crystal, case, functional, result
gaseous PbMe, name: methyllead, ωB97X-D3(BJ), Pb–C distance 2.267 Å
gaseous PbMe2⁺, "doublet, cation of: dimethyllead", ωB97X-D3(BJ), Pb–C distance (center to ligand) 2.234 Å; ∠C–Pb–C 117 deg